Formula  System  Method  Remark  Result
neutral N atom interacting with a neutral Cr atom in vacuum  CM-frame energies, classical scattering off the repulsive wall of the lowest electronic state found  scalar-relativistic LDA  not checked against measurements  transport cross section at 100 eV 1.85 Å²; transport cross section at 300 eV 1.12 Å²; transport cross section at 1000 eV 0.532 Å²; transport cross section at 3000 eV 0.218 Å²
neutral He atom interacting with a neutral Fe atom in vacuum  CM-frame energies, classical scattering off the repulsive wall of the lowest electronic state found  scalar-relativistic r2SCAN  not checked against measurements  transport cross section at 100 eV 1.14 Å²; transport cross section at 300 eV 0.554 Å²; transport cross section at 1000 eV 0.221 Å²; transport cross section at 3000 eV 0.0760 Å²
neutral Pd atom interacting with a neutral Cd atom in vacuum  CM-frame energies, classical scattering off the repulsive wall of the lowest electronic state found  scalar-relativistic MP2  not checked against measurements  transport cross section at 100 eV 5.27 Å²; transport cross section at 300 eV 3.38 Å²
neutral Cl atom interacting with a neutral Ca atom in vacuum  CM-frame energies, classical scattering off the repulsive wall of the lowest electronic state found  scalar-relativistic MP2  not checked against measurements  transport cross section at 100 eV 3.53 Å²; transport cross section at 300 eV 2.01 Å²
neutral Zn atom interacting with a neutral Os atom in vacuum  CM-frame energies, classical scattering off the repulsive wall of the lowest electronic state found  scalar-relativistic LDA  not checked against measurements  transport cross section at 100 eV 4.34 Å²; transport cross section at 300 eV 2.81 Å²; transport cross section at 1000 eV 1.62 Å²; transport cross section at 3000 eV 0.921 Å²
neutral Ge atom interacting with a neutral Cd atom in vacuum  CM-frame energies, classical scattering off the repulsive wall of the lowest electronic state found  scalar-relativistic ωB97M-V  not checked against measurements  transport cross section at 100 eV 4.50 Å²; transport cross section at 300 eV 2.91 Å²; transport cross section at 1000 eV 1.59 Å²; transport cross section at 3000 eV 0.835 Å²
an isolated pair of neutral Ga and Ir atoms  lowest electronic state found, classical scattering by the repulsive part of the potential, by centre-of-mass energy  scalar-relativistic PBE0  not checked against measurements  transport cross section at 100 eV 4.53 Å²; transport cross section at 300 eV 2.93 Å²; transport cross section at 1000 eV 1.67 Å²; transport cross section at 3000 eV 0.944 Å²
neutral H atom interacting with a neutral Cu atom in vacuum  CM-frame energies, classical scattering off the repulsive wall of the lowest electronic state found  scalar-relativistic r2SCAN  not checked against measurements  transport cross section at 100 eV 0.713 Å²; transport cross section at 300 eV 0.340 Å²; transport cross section at 1000 eV 0.125 Å²; transport cross section at 3000 eV 0.0379 Å²
neutral Cu atom interacting with a neutral Lu atom in vacuum  CM-frame energies, classical scattering off the repulsive wall of the lowest electronic state found  scalar-relativistic LDA  not checked against measurements  transport cross section at 100 eV 4.05 Å²; transport cross section at 300 eV 2.64 Å²; transport cross section at 1000 eV 1.55 Å²; transport cross section at 3000 eV 0.873 Å²
neutral H atom interacting with a neutral Ar atom in vacuum  CM-frame energies, classical scattering off the repulsive wall of the lowest electronic state found  scalar-relativistic ωB97M-V  not checked against measurements  transport cross section at 100 eV 0.795 Å²; transport cross section at 300 eV 0.326 Å²; transport cross section at 1000 eV 0.0904 Å²; transport cross section at 3000 eV 0.0234 Å²
neutral V atom interacting with a neutral Ga atom in vacuum  CM-frame energies, classical scattering off the repulsive wall of the lowest electronic state found  scalar-relativistic CCSD(T)  not checked against measurements; less sure, as one determinant describes the pair poorly  transport cross section at 100 eV 3.61 Å²; transport cross section at 300 eV 2.15 Å²; transport cross section at 1000 eV 1.09 Å²; transport cross section at 3000 eV 0.564 Å²
an isolated pair of neutral Ne and Tl atoms  lowest electronic state found, classical scattering by the repulsive part of the potential, by centre-of-mass energy  scalar-relativistic PBE0  not checked against measurements  transport cross section at 100 eV 3.76 Å²; transport cross section at 300 eV 2.24 Å²; transport cross section at 1000 eV 1.15 Å²; transport cross section at 3000 eV 0.565 Å²
neutral Zn atom interacting with a neutral Au atom in vacuum  CM-frame energies, classical scattering off the repulsive wall of the lowest electronic state found  scalar-relativistic Hartree-Fock  not checked against measurements  transport cross section at 100 eV 4.72 Å²; transport cross section at 300 eV 3.01 Å²; transport cross section at 1000 eV 1.69 Å²; transport cross section at 3000 eV 0.947 Å²
an isolated pair of neutral Ca and Br atoms  lowest electronic state found, classical scattering by the repulsive part of the potential, by centre-of-mass energy  scalar-relativistic ωB97M-V  not checked against measurements  transport cross section at 100 eV 4.26 Å²; transport cross section at 300 eV 2.47 Å²; transport cross section at 1000 eV 1.19 Å²; transport cross section at 3000 eV 0.578 Å²
neutral H atom interacting with a neutral Pd atom in vacuum  CM-frame energies, classical scattering off the repulsive wall of the lowest electronic state found  scalar-relativistic LDA  not checked against measurements  transport cross section at 100 eV 1.02 Å²; transport cross section at 300 eV 0.509 Å²; transport cross section at 1000 eV 0.184 Å²; transport cross section at 3000 eV 0.0588 Å²
neutral S atom interacting with a neutral K atom in vacuum  CM-frame energies, classical scattering off the repulsive wall of the lowest electronic state found  scalar-relativistic CCSD(T)  not checked against measurements  transport cross section at 100 eV 3.41 Å²; transport cross section at 300 eV 1.97 Å²; transport cross section at 1000 eV 0.850 Å²; transport cross section at 3000 eV 0.367 Å²
neutral Ge atom interacting with a neutral Ba atom in vacuum  CM-frame energies, classical scattering off the repulsive wall of the lowest electronic state found  scalar-relativistic r2SCAN  not checked against measurements  transport cross section at 100 eV 5.09 Å²; transport cross section at 300 eV 3.12 Å²; transport cross section at 1000 eV 1.72 Å²; transport cross section at 3000 eV 0.900 Å²
neutral Fe atom interacting with a neutral Ir atom in vacuum  CM-frame energies, classical scattering off the repulsive wall of the lowest electronic state found  scalar-relativistic CCSD(T)  not checked against measurements  transport cross section at 100 eV 4.02 Å²
neutral Li atom interacting with a neutral Tc atom in vacuum  CM-frame energies, classical scattering off the repulsive wall of the lowest electronic state found  scalar-relativistic ωB97M-V  not checked against measurements  transport cross section at 100 eV 1.92 Å²; transport cross section at 300 eV 1.01 Å²; transport cross section at 1000 eV 0.443 Å²; transport cross section at 3000 eV 0.170 Å²
neutral Fe atom interacting with a neutral Ni atom in vacuum  CM-frame energies, classical scattering off the repulsive wall of the lowest electronic state found  scalar-relativistic ωB97M-V  not checked against measurements  transport cross section at 100 eV 3.11 Å²; transport cross section at 300 eV 1.93 Å²; transport cross section at 1000 eV 1.05 Å²; transport cross section at 3000 eV 0.558 Å²
an isolated pair of neutral Ni and I atoms  lowest electronic state found, classical scattering by the repulsive part of the potential, by centre-of-mass energy  scalar-relativistic MP2  not checked against measurements  transport cross section at 100 eV 4.28 Å²
neutral V atom interacting with a neutral Cd atom in vacuum  CM-frame energies, classical scattering off the repulsive wall of the lowest electronic state found  scalar-relativistic LDA  not checked against measurements  transport cross section at 100 eV 4.24 Å²; transport cross section at 300 eV 2.57 Å²; transport cross section at 1000 eV 1.39 Å²; transport cross section at 3000 eV 0.727 Å²
neutral Br atom interacting with a neutral Ir atom in vacuum  CM-frame energies, classical scattering off the repulsive wall of the lowest electronic state found  scalar-relativistic MP2  not checked against measurements  transport cross section at 100 eV 4.80 Å²; transport cross section at 300 eV 3.19 Å²; transport cross section at 1000 eV 1.82 Å²; transport cross section at 3000 eV 1.01 Å²
neutral Cs atom interacting with a neutral Lu atom in vacuum  CM-frame energies, classical scattering off the repulsive wall of the lowest electronic state found  scalar-relativistic LDA  not checked against measurements  transport cross section at 100 eV 5.87 Å²; transport cross section at 300 eV 3.69 Å²; transport cross section at 1000 eV 2.08 Å²; transport cross section at 3000 eV 1.17 Å²